DFT results

Task: estimate the r²SCAN+U result for Ti₁₁OsO₂₄ (space group C222, no. 21).
Answer: shear elastic modulus 62 GPa and elastic modulus (E) 169 GPa

Q: What does r²SCAN+rVV10 give for a (110)-oriented chalcopyrite MgSiAs₂ surface?
A: The specific surface energy is 0.85 J m-2.

Task: estimate the r²SCAN+rVV10 result for SnGeO₂F₄ (space group P1̄, no. 2).
Answer: calculated energy gap 3.46 eV

Task: estimate the r2SCAN result for a (101̄2)-oriented Co₂RuAl₃ surface (space group P3̄m1, no. 164) (spin polarisation off).
Answer: specific surface energy 2.56 J m-2

Task: estimate the band alignment (HSE06, as a correction to r²SCAN) result for a (211)-oriented Sc₂HfO₅ surface (space group P1̄, no. 2) (against: GaAs).
Answer: minimum carrier injection barrier from GaAs at the lowest-energy surface in HSE06 2.19 eV

Task: estimate the r²SCAN+rVV10 result for RhBi2 (space group P-1).
Answer: calculated density 11.31 g/cc, energy relative to competing phases 19 meV atom⁻¹, crystal binding energy relative to isolated atoms 3.82 eV/atom and total density of states (TDOS) at EF 0.18 per eV per atom
When RhBi2 (arsenopyrite, P21/c) is measured, the density is 11.79 g/cm³ (298 K).

Task: estimate the DD-r²SCANH with spin-orbit coupling result for paraelectric BaAl₂O₄.
Answer: lowest direct band-to-band transition energy minus band gap in DD-r2SCANH 0.15 eV

Task: estimate the r2SCAN result for Gd₂Th₂UO₁₀ (space group C2/m, no. 12).
Answer: magnetic moment 0.00 μB per atom